At the rev-vdW-DF2 level, splitting of chemisorbed TaH(CH$_{3}$)$_{3}$Cl into adsorbed Ta(CH$_{3}$)$_{3}$Cl and a hydrogen adatom on Al-terminated Al$_{3}$Ta(110) shows a r(Ta···H) of the scissile bond in the transition structure of 2.65 Å, a ν‡ (magnitude of the imaginary frequency, fixed slab) of 374 cm⁻¹, a net adsorbate charge at the transition state from Bader analysis of -2.20 e and a ZPE correction to E$_{a}$,fwd of -0.09 eV.
At the PBEsol level, randomly placed Si atoms on Al sites in cubic Al in Fm-3m (defect-to-lattice-site ratio 12.0:100) shows a r.m.s. atomic displacement √⟨u²⟩ relative to the lattice sites of 0.04 Å and a largest principal strain against the perfect crystal at equal volume (in any cell, uncertain by up to 2 points) of 1.5 %.
At the r2SCAN level, N_O near the a-SiO$_{2}$/a-InGaZnO$_{4}$ interface (model 2) (depth in a-SiO$_{2}$ = 1.8 Å, relative to interface 1) (remark: one site in one model; the same calculation in HSE06 missed its lab check) shows a (+2/+1) charge transition level above the VBM of amorphous InGaZnO$_{4}$ of 0.15 eV and a (+1/0) charge transition level above the VBM of amorphous InGaZnO$_{4}$ of 0.44 eV.
According to ωB97M-V/C-PCM//B3LYP-D4, the aqueous cleavage of the Ga-O bond of [Ga(OH)3-OSi(OH)3]⁻ (a cluster model of a silicate of Ga) by HF with H3O⁺ (microsolvated by 3 additional H2O, c(preassociated etchant) = 1 mol/L, entering ligand first adds to the metal center) (remark: this method missed its lab check; includes the metal's uptake of water; the metal may hold too few waters; forms with a further bridge, which can be much lower, were left out) has a relative Gibbs energy of the post-reaction complex (25 °C, separated reactants as zero) of -62.2 kJ/mol.